crystal, symmetry, theory, result
CaPdBi, Pnma, r2SCAN, mean net atomic charge of Ca from Bader analysis 1.40 e; mean net atomic charge of Pd from Bader analysis -0.87 e; mean net atomic charge of Bi from Bader analysis -0.53 e
ZrBi4, No. 121, r2SCAN+rVV10, mean net atomic charge of Zr from Bader analysis 1.37 e; mean net atomic charge of Bi from Bader analysis -0.34 e
RaCoAm2S5, No. 140, r2SCAN, mean net atomic charge of Ra from Bader analysis 1.54 e; mean net atomic charge of Co from Bader analysis 0.87 e; mean net atomic charge of Am from Bader analysis 1.72 e; mean net atomic charge of S from Bader analysis -1.17 e
FeF6, C2/c, r2SCAN+U+rVV10, mean net atomic charge of Fe from Bader analysis 2.22 e; mean net atomic charge of F from Bader analysis -0.37 e
WRuRhIr, No. 47, r2SCAN, mean net atomic charge of W from Bader analysis 1.15 e; mean net atomic charge of Ru from Bader analysis -0.11 e; mean net atomic charge of Rh from Bader analysis -0.34 e; mean net atomic charge of Ir from Bader analysis -0.70 e
Rb(O2)3, No. 15, r2SCAN, mean net atomic charge of Rb from Bader analysis 0.93 e; mean net atomic charge of O from Bader analysis -0.15 e
CsNaPtP2, No. 63, r2SCAN+rVV10, mean net atomic charge of Cs from Bader analysis 0.72 e; mean net atomic charge of Na from Bader analysis 0.84 e; mean net atomic charge of Pt from Bader analysis -0.47 e; mean net atomic charge of P from Bader analysis -0.54 e
InZr4N3, No. 194, r2SCAN, mean net atomic charge of In from Bader analysis -0.92 e; mean net atomic charge of Zr from Bader analysis 1.71 e; mean net atomic charge of N from Bader analysis -1.97 e